With HSE06 hybrid DFT, we obtain for orthorhombic ZrSi2C3 in Imm2 a calculated band gap of 1.12 eV. With r2SCAN meta-GGA, we obtain for B19 PtV (+1.6% uniaxial strain along [010], other dimensions held) a density of states within about 0.2 eV of the Fermi level of 0.985 states/eV per atom, a mean Fermi velocity of 3.185 10⁵ m/s, an energy relative to the unstrained cell of 5.720 meV/atom and a uniaxial stress, positive in tension of 8.020 GPa. Calculations on cubic AlCu2Pt in F-43m with LDA+SOC yield a density of states within about 0.2 eV of the Fermi level of 0.321 states/eV per atom and a mean Fermi velocity of 9.708 10⁵ m/s. Calculations on cubic In2CaO4 in Fd-3m (-1.2% biaxial strain in the (001) plane) with r2SCAN meta-GGA yield a lowest optical phonon at the zone centre (negative if imaginary) of 91.80 cm⁻¹. Calculations on cubic AlCu4Y in F-43m (on the lattice of ScCu4Al) with DFT (PBEsol) (remark: doubtful) yield an electron-phonon coupling constant λ of 0.092 and an electrons' mean free path at 300 K of 23.08 nm. Calculations on tetragonal CuPdSr2N in P4/mmm with HSE06 hybrid DFT yield a lowest optical phonon at the zone centre (negative if imaginary) of 51.46 cm⁻¹. With MACE-MPA-0 (machine-learned potential), we obtain for hexagonal PbTe in P63/mmc (+2.4% biaxial strain in the (11-20) plane) a lowest optical phonon at the zone centre (negative if imaginary) of -39.92 cm⁻¹. With PET-OMat-S (machine-learned potential), we obtain for trigonal DyCa2S3 in P-3m1 a lowest optical phonon at the zone centre (negative if imaginary) of 101.5 cm⁻¹.